Computed values

We ran r²SCAN+rVV10 on monoclinic Rb2TlI3 (C2/m) and found that its Vzz(Tl) is 0.46 ×10²¹ V/m² and its ηQ(Tl) is 0.04.